Calculated properties

## wurtzite ZnO [P63mc], F on O's site next to a vacancy of Zn, charge 0, spin 1/2, about C1 symmetry, nucleus: Zn with 4 O at 1.94 to 2.00 Å, 2.0 Å from the atom with the most spin, the higher in isotropic coupling's size of 2 such
HSE results
remark: the isotropic part lacks core polarization
⁶⁷Zn Fermi contact parameter a: -19.5 MHz
axial hyperfine parameter b(⁶⁷Zn) (where A∥ = a + 2b): -1.85 MHz

## InGaZnO4 (IGZO) [P2/m], Li dopant on a Zn site next to an O vacancy defect (Li_{Zn}–v_{O}), Ga and Zn ordered in rows, charge 0, spin 1/2, on the O site with 3 In and 1 Zn at a mean 2.12 Å, about Cs symmetry, nucleus: Zn with 4 O at 1.97 to 2.03 Å, 4.85 Å from the atom with the most spin
r²SCAN on HSE06 geometries results
remark: this charge is never the stable one; the isotropic part lacks core polarization
⁶⁷Zn Fermi contact parameter a: 11.2 MHz
axial hyperfine parameter b(⁶⁷Zn) (where A∥ = a + 2b): 0.41 MHz